Calculated properties

gas-phase dissociative ionization e⁻ + SiH3(dmae) → SiH3 + dmae⁺ (rearranged) + 2 e⁻, dmae: 2-dimethylaminoethoxo / r2SCAN-D4//ωB97X-D3(BJ) (remark: not checked against measurements) / thermochemical threshold energy at 0 K: 9.41 eV